DFT results

SevenNet-l3i5 (machine-learned potential) run on Ba5CaGa2O2 (I4/mmm) (remark: doubtful: the cell and its end members may not have kept one structure) finished: mixing enthalpy with respect to Pm-3m Ca3GaO and Pm-3m Ba3GaO = 17.83 meV per atom
hybrid DFT (HSE06) run on Ba2CaGaO (P4/mmm) (remark: doubtful: the cell and its end members may not have kept one structure) finished: mixing enthalpy with respect to Pm-3m Ca3GaO and Pm-3m Ba3GaO = 9.902 meV per atom